First-principles data

Q: What does ωB97X-D3(BJ) give for the gas-phase abstraction Pt(CH3)2(cod) + OH → Pt(cyclo[CH2CH2CHCHCH2CHCHCH])(CH3)2 + H2O (cod: 1,5-cyclooctadiene)?
A: The net atomic charge of Pt in the first product by Hirshfeld partitioning is 0.35 e, the new O–H bond length in the second product is 0.96 angstrom, the Mayer bond index for the O-H bond formed in the second product is 1.00 and the Hirshfeld charge at the O center of the second product is -0.33 e.